{"compound": "rhombohedral RbErS2 (10-11)/cubic Si (100) stack", "method": "r²SCAN+rVV10", "work of separation [J/m²]": 0.949, "shortest distance across [Å]": 2.21, "interface dipole [eV]": -2.40}
{"compound": "UZnAs2", "space_group": "P4/nmm, No. 129", "method": "DFT-r2SCAN", "remark": "the crystal is unstable", "energy given off on taking up solid Mg [eV per Mg atom]": 2.45}
{"compound": "β-NaFeO2-type ZnGeN2", "measured": "band gap = 3.4 eV (photoluminescence)", "method": "DD-r²SCANH with spin-orbit coupling", "computed band gap [eV]": 3.74}
{"compound": "Pmc21 ScAlN2(010) [wurtzite (10-10)] on Pnna GeAsSe(001)", "method": "r²SCAN+rVV10", "work of separation [J/m²]": 0.873, "shortest distance across [Å]": 1.91, "interface dipole [eV]": -1.82}
{"compound": "hexagonal Ti2InN (0001)/hexagonal TaSi2 (0001) stack", "method": "r²SCAN+rVV10", "work of separation [J/m²]": 4.94, "shortest distance across [Å]": 2.45, "contact potential [eV]": 0.601}
{"compound": "fcc Pt (111)/orthorhombic Nb5B6 (010) stack, fit 2", "method": "r²SCAN+rVV10", "work of separation [J/m²]": 5.56, "shortest distance across [Å]": 2.52, "contact potential [eV]": 1.80}
{"compound": "junction between In0.25Al0.1875Ga0.5625As and Al0.5Ga0.5As0.75Sb0.25, strained to GaAs (001)", "method": "HSE06 + SOC", "electron barrier from the first layer into the second [eV]": 0.335, "hole barrier from the first layer into the second [eV]": -0.156, "computed first layer's gap [eV]": 1.26, "computed second layer's gap [eV]": 1.44}
{"compound": "monoclinic TaAs2 (20-1)/rhombohedral SrNiF6 (10-10) stack", "method": "r²SCAN+rVV10", "shortest distance across [Å]": 1.79, "interface dipole [eV]": -2.26}